First-principles data

Calculations on the etch step (*O)SiF3 + ClF3(g) → *OClF2 + SiF4(g) (ClF3 breaking the last Si-O back bond; once the site has reacted with 2 HF) on α-cristobalite SiO2(101) surface with 4.9 single silanols/nm² (in-plane cell area of 1.63 nm²) with HSE06-D3(BJ)//r2SCAN+rVV10 with a ωB97M-V cluster correction (remark: r2SCAN+rVV10 missed its lab check on barriers; a higher saddle may lie on the way; a lower path may exist; the saddle covers only a later part of the step) yield an activation barrier (from the adsorbed state) of 0.89 eV, a transition-state energy (relative to the separated reactants) of 0.52 eV and an overall barrier (largest rise from any state to a later one, desorption included) of 0.89 eV.
With rev-vdW-DF2//r2SCAN+rVV10, we obtain for the reaction Ga(CH3)3(g) + H* → Ga(CH3)2* + CH4(g) (exchange with a surface group; the two bonds swap partners) at a surface Ge atom on Ge(001) surface with a 2×1 surface unit cell and H termination (surface supercell of 2.56 nm²) (remark: not checked against measurements) an activation barrier (from the adsorbed state) of 0.79 eV, a transition-state energy (relative to the separated reactants) of 0.39 eV, a reverse barrier (from the adsorbed products) of 1.68 eV and an overall barrier (largest rise from any state to a later one, desorption included) of 0.79 eV.
With HSE06-D3(BJ)//r2SCAN+rVV10, we obtain for the reaction CH3* → CH2* + H* (decomposition of an adsorbed fragment; the group's H moves to a surface Si atom that is bonded to its site) at the two atoms of one dimer (Si-CH3 and bare Si) on 3C-SiC(001)-2×1, otherwise covered with H (surface supercell of 1.52 nm²) (remark: r2SCAN+rVV10 missed its lab check on barriers) an activation barrier of 2.33 eV and a reverse barrier of 1.75 eV.
With rev-vdW-DF2//r2SCAN+rVV10, we obtain for the ligand transfer F* + CCl4 → Cl* + CFCl3, which hands Cl to a top Hf atom (originally bonded to 5 F and 1 O) on amorphous HfO2 with 6.7 F per nm² (1.19 nm² cell) (remark: r2SCAN+rVV10 missed its lab check on barriers; its electronic state is in doubt; one patch of a glass that a learned potential made; the barrier may be largely the molecule's release from another site; the saddle may be that of another motion; the surface is metastable, as it has a lower form) an activation barrier (from the adsorbed state) of 1.31 eV, a transition-state energy (relative to the separated reactants) of 0.71 eV, a reverse barrier (from the adsorbed products) of 1.17 eV and an overall barrier (largest rise from any state to a later one, desorption included) of 1.31 eV.
With HSE06-D3(BJ)//r2SCAN+rVV10, we obtain for the reaction N2H4(g) + H* → N2H3* + H2(g) (exchange with a surface group; the molecule's H atom bonds to the surface group's H atom, and the rest of the molecule stays on the surface) at a surface Al atom on otherwise adsorbate-free AlN(11-20) (simulation cell of area 1.07 nm²) (remark: not checked against measurements; the barrier may be largely the molecule's release from another site) an activation barrier (from the adsorbed state) of 1.46 eV, a transition-state energy (relative to the separated reactants) of -0.96 eV and a reverse barrier (from an intermediate) of 0.72 eV.
With HSE06-D3(BJ)//r2SCAN+rVV10 with a ωB97M-V cluster correction, we obtain for the etch step (*Si)SiF3 + Cl(g) → *Si• + SiClF3(g) (Cl• breaking the last Si-Si back bond; once the site has reacted with 2 F2) on Si(111) capped by a monolayer of F, one on each topmost Si (cell area 1.15 nm²) (remark: r2SCAN+rVV10 missed its lab check on barriers; an adsorbed atom starts beneath the surface; its electronic state is in doubt; semilocal DFT tends to lower or remove radicals' barriers) an activation barrier (from the adsorbed state) of 0.38 eV.
Calculations on the reaction Al(CH3)2* → AlCH3* + CH3* (decomposition of an adsorbed fragment; the group's CH3 moves to a surface In atom that is bonded to its site, and its Al atom bonds to a surface P atom that is two bonds from its site) at two bonded surface atoms (In-CH3 and P-Al(CH3)2) on otherwise adsorbate-free InP(110) surface (surface supercell of 1.47 nm²) with RPBE//r2SCAN+rVV10 (remark: r2SCAN+rVV10 missed its lab check on barriers; the surface rearranged as it relaxed) yield an activation barrier (from the start of the path) of 0.69 eV and a reverse barrier of 0.17 eV.
Calculations on the ligand transfer F* + Si(CH3)3(NMe2) → NMe2* + SiF(CH3)3, which hands NMe2 to a top Al atom (originally bonded to 6 F) on α-AlF3(01-12) at the hexacoordinated surface site (cell area 1.92 nm²) with r2SCAN+rVV10 (remark: this method missed its lab check on barriers; a higher saddle may lie on the way; the barrier may be largely the molecule's release from another site) yield an activation barrier (from the adsorbed state) of 1.07 eV, a transition-state energy (relative to the separated reactants) of -0.49 eV, a reverse barrier (from the adsorbed products) of 0.93 eV and an overall barrier (largest rise from any state to a later one, desorption included) of 1.77 eV.
With HSE06-D3(BJ)//r2SCAN+rVV10, we obtain for the ligand transfer Cl* + Hacac → acac* + HCl, which hands acac to a top Ga atom (originally bonded to 3 N and 2 Cl) on GaN(0001) with 0.75 ML Cl (relative to top-layer Ga) (cell area 1.05 nm²) (remark: r2SCAN+rVV10 missed its lab check on barriers; a higher saddle may lie on the way; other bonds change too; the polar slab has an unscreened field) an activation barrier (from the adsorbed state) of 0.92 eV, a transition-state energy (relative to the separated reactants) of 0.44 eV and a reverse barrier (from the adsorbed products) of 0.28 eV.
Calculations on the ligand transfer F* + AlCl2(CH3) → Cl* + AlFCl(CH3), which hands Cl to a top In atom (originally bonded to 6 F) on InF3 surface with (01-12) orientation (cell area 1.17 nm²) with r2SCAN+rVV10 (remark: this method missed its lab check on barriers; no saddle was found; the barrier from the intact adsorbed state is unknown; the path is probably at a poor site) yield an activation barrier (from the start of the path) of 0.00 eV and an overall barrier (largest rise from any state to a later one, desorption included) of 1.51 eV.
With rev-vdW-DF2 on r2SCAN+rVV10 geometries, we obtain for the reaction Si-O + CH3OH → Si-OCH3 + H-O of one molecule with one Si-O bond in amorphous HfSiO4 network (single site picked for low TS energy, d(Si–O) = 1.62 Å, attacked Si coordination 4 O, leaving O coordination 1 Si + 2 Hf, angles to the bond at that O = 93°, 171°) (remark: barely checked against measurements; a learned potential made the glass; other bonds change too; probably about 0.2 eV too low, to judge by coupled cluster on molecules; the search is unsure in glasses with a metal; the highest of 2 saddles; includes the molecule's move from another atom, where it may react more easily; the attacked bond doesn't fully break; a higher saddle may lie on the way) an activation barrier (from the molecule's lowest state beside the bond) of 1.25 eV.
Calculations on the reaction NH2* → NH* + H* (ligand's decomposition on a metal; following NH3 → NH2* + H) on Al(111) surface, no adsorbates or surface termination groups (surface supercell of 1.10 nm²) with rev-vdW-DF2//r2SCAN+rVV10 (remark: not checked against measurements) yield an activation barrier of 1.19 eV and a reverse barrier of 1.49 eV.
With HSE06-D3(BJ)//r2SCAN+rVV10, we obtain for the reaction O-H* + WF6 → O-WF5* + HF (first ligand exchange) on (-111) surface of monoclinic ZrO2, hydroxylated with 2.3 terminal and 2.3 bridging OH plus 2.3 H2O per nm² (simulation cell of area 1.33 nm²) (remark: r2SCAN+rVV10 missed its lab check on barriers; a higher saddle may lie on the way; the saddle covers only a later part of the step) an activation barrier (from the adsorbed state) of 0.46 eV, a transition-state energy (relative to the separated reactants) of -1.39 eV and an overall barrier (largest rise from any state to a later one, desorption included) of 0.56 eV.
With ωB97M-V//r2SCAN+rVV10, we obtain for the reaction O-H* + Ni(iPr-amd)2 → O-Ni(iPr-amd)* + HiPr-amd (first ligand exchange; iPr-amd = N,N'-diisopropylacetamidinato) on α-phase Al2O3(0001) surface after hydroxylation, with an areal density of bridging OH of 15.3 nm⁻² (surface supercell of 1.37 nm²) (remark: r2SCAN+rVV10 missed its lab check on barriers; a higher saddle may lie on the way; a spin crossing wasn't calculated; crowded by its periodic images) an activation barrier (from the adsorbed state) of 0.49 eV, a transition-state energy (relative to the separated reactants) of -1.02 eV and a reverse barrier (from the adsorbed products) of 0.61 eV.
With r2SCAN+rVV10, we obtain for the etch step (*N)2(*NH)SiF + HF(g) + NH3(g) → (*N)(*NH)SiF2 + *NH + NH3(g) (HF breaking the Si-N back bond (to *N), with NH3 as the proton's relay) on amorphous Si3N4 functionalized with NH2 (4.3/nm²) and NH (4.3/nm²) (Si site with initial bond lengths Si-F 1.61 Å and Si-N 1.70, 1.78, 1.82 Å, breaking the 1.78 Å bond, 1.16 nm² cell) (remark: this method missed its lab check on barriers; a higher saddle may lie on the way; its edge-sharing tetrahedra may be unusually reactive; one patch of a glass that a learned potential made; one site of one small amorphous model; other bonds change too; the saddle covers only part of the step; the surface is metastable, as it has a lower form) an activation barrier (from an intermediate) of 2.22 eV, a transition-state energy (relative to the separated reactants) of -0.39 eV and a reverse barrier (from an intermediate) of 1.72 eV.
With HSE06-D3(BJ)//r2SCAN+rVV10, we obtain for the ligand transfer F* + Ga(CH3)3 → CH3* + GaF(CH3)2, which hands CH3 to a top Al atom (originally bonded to 4 F and 2 O) on AlOF in amorphous form (cell area 1.39 nm²) (remark: r2SCAN+rVV10 missed its lab check on barriers; a higher saddle may lie on the way; a lower path may exist; one site of one small amorphous model; the barrier may be largely the molecule's release from another site; the starting site has a lower form) an activation barrier (from the adsorbed state) of 0.86 eV, a transition-state energy (relative to the separated reactants) of -0.08 eV and a reverse barrier (from the adsorbed products) of 0.15 eV.
With RPBE//r2SCAN+rVV10, we obtain for the reaction Pt(MeCp)Me3 → C9H15Pt* + H* (dissociative adsorption) on Pt(111) surface, no adsorbates or surface termination groups (surface supercell of 1.07 nm²) (remark: r2SCAN+rVV10 missed its lab check on barriers; a more strongly bound state lies off this path; its electronic state is in doubt) an activation barrier (from the adsorbed state) of 1.05 eV and an overall barrier (largest rise from any state to a later one) of 1.34 eV.
With r2SCAN+rVV10, we obtain for the etch step F2(g) → F (on 1 O) + F (on 1 Ti) (F2 breaking its F-F bond) on bare anatase TiO2(101) (1.16 nm² cell) (remark: not checked against measurements) an activation barrier (from the adsorbed state) of 0.01 eV, a transition-state energy (relative to the separated reactants) of -0.29 eV, a reverse barrier of 1.87 eV and an overall barrier (largest rise from any state to a later one) of 0.01 eV.
Calculations on the reaction Al(CH3)2* → AlCH3* + CH3* (decomposition of an adsorbed fragment; the group's CH3 moves to a surface In atom that is bonded to its site, and its Al atom bonds to a surface As atom that is two bonds from its site) at two bonded surface atoms (In-CH3 and As-Al(CH3)2) on otherwise adsorbate-free InAs(110) surface (surface supercell of 1.57 nm²) with HSE06-D3(BJ)//r2SCAN+rVV10 (remark: r2SCAN+rVV10 missed its lab check on barriers; the surface rearranged as it relaxed) yield an activation barrier (from the start of the path) of 0.86 eV and a reverse barrier of 0.34 eV.
With RPBE//r2SCAN+rVV10, we obtain for the etch step (*Si)GeCl3 + *Ge-Cl → *Si + *Ge + GeCl4(g) (GeCl4 leaving, with a neighbour's Cl; once the site has reacted with 2 Cl2) on Si0.5Ge0.5(100)-(2×1):Cl (one Cl per dimer atom) (at the Ge that starts bonded to Cl at 2.18, Cl at 2.18, Cl at 2.19, Cl at 2.78 and Si at 2.53 Å, whose 2.53 Å bond breaks, 1.22 nm² cell) (remark: r2SCAN+rVV10 missed its lab check on barriers; a higher saddle may lie on the way; includes the strain of a crowded layer; one random arrangement of the alloy; the saddle covers only a later part of the step) an activation barrier (from the start of the path) of 0.30 eV and an overall barrier (largest rise from any state to a later one, desorption included) of 0.30 eV.
Calculations on the ligand transfer F* + Hacac → acac* + HF, which hands acac to a top Ca atom (originally bonded to 7 F) on CaF2(111) (1.52 nm² cell) with HSE06-D3(BJ)//r2SCAN+rVV10 (remark: r2SCAN+rVV10 missed its lab check on barriers; a lower path may exist) yield an activation barrier (from the adsorbed state) of 0.75 eV, a transition-state energy (relative to the separated reactants) of -0.15 eV, a reverse barrier (from the adsorbed products) of 0.11 eV and an overall barrier (largest rise from any state to a later one, desorption included) of 1.33 eV.
Calculations on the reaction B2H6(g) → BH3* + BH3(g) (dissociative adsorption; one BH3 stays on the Ga atom) at the two atoms of one dimer (bare Ge and bare Ga) on otherwise H-terminated Ge(001)-(2×1) (surface supercell of 2.56 nm²) with HSE06-D3(BJ)//r2SCAN+rVV10 (remark: r2SCAN+rVV10 missed its lab check on barriers; the products lie above the transition state; the saddle covers only part of the step) yield an activation barrier (from the adsorbed state) of 0.52 eV, a transition-state energy (relative to the separated reactants) of 0.07 eV and an overall barrier (largest rise from any state to a later one, desorption included) of 1.10 eV.
With HSE06-D3(BJ)//r2SCAN+rVV10, we obtain for the reaction O-SnCl3* + H2O → O-SnCl2(OH)* + HCl (co-reactant's ligand exchange; following O-H* + SnCl4 → O-SnCl3* + HCl; the grafted Sn is bonded to one O and one OH of the surface) on hydroxylated bixbyite In2O3(111) with 3.4 bridging OH/nm² (surface supercell of 1.78 nm²) (remark: r2SCAN+rVV10 missed its lab check on barriers; no saddle was found; the barrier may be largely the molecule's release from another site) an activation barrier (from the adsorbed state) of 1.66 eV.
With HSE06-D3(BJ)//r2SCAN+rVV10, we obtain for the etch step (*O)2Si(OH)2 + H2O(g) → (*O)Si(OH)3 + *OH (H2O breaking the Si-O back bond, with a neighbouring group of the surface as the proton's relay; once the site has reacted with 1 H2O) on a-Si2N2O (1.7 NH2 nm⁻², 3.4 OH nm⁻², 3.4 NH nm⁻²) (Si site with initial Si-O bond lengths of 1.60, 1.63, 1.63 and 1.63 Å, cleavage of the 1.63 Å bond, 1.18 nm² surface cell) (remark: r2SCAN+rVV10 missed its lab check on barriers; its edge-sharing tetrahedra may be unusually reactive; one patch of a glass that a learned potential made; one site of one small amorphous model; the surface is metastable, as it has a lower form) an activation barrier (from the adsorbed state) of 1.18 eV, a transition-state energy (relative to the separated reactants) of 0.43 eV, a reverse barrier (from an intermediate) of 0.96 eV and an overall barrier (largest rise from any state to a later one) of 1.18 eV.